- LiScTe2 in No. 164: r2SCAN meta-GGA hole effective mass mh* harmonically averaged over directions 0.293 m₀